Calculations on an O atom (bonded to 2 In and 1 Ga; 3.09 Å from the defect) at interstitial H (charge -1; as H on metal; nearest metals Ga at 1.6 Å, Zn at 1.8 Å, Zn at 2.9 Å, Zn at 3.2 Å and Zn at 3.3 Å) in amorphous InGaZnO<sub>4</sub> (a-InGaZnO<sub>4</sub>) with DFT (r2SCAN) (remark: not checked against measurements; a learned potential made the glass; the structure isn't a minimum in HSE06; usually not the lowest form at this charge; without the cell's charged background, about 0.2 eV higher per unit of positive charge; with the core hole its sign may differ) yield an O 1s BE shift (initial state only) vs. mean O BE of the defect-free film of -0.06 eV and a defect-induced initial-state shift in the O 1s binding energy of the same atom of 0.04 eV.